crystal	symmetry	theory	lowest zone-center optical phonon frequency (negative if imaginary) [1/cm]	electron-phonon mass enhancement parameter λ	electronic mean free path ℓ at 300 K [nm]
TiTaAl2	Pmmm, #47	GGA-PBEsol	91.89	0.461	6.362